First-principles data

At the r2SCAN meta-GGA level, H_i in a-InGaZnO4 (remark: a learned potential made the glass; the activation energy is too high, to judge by measurements) shows a standard deviation across samples of the long-range diffusion barrier starting from the lowest-energy site, charge +1 of 0.11 eV.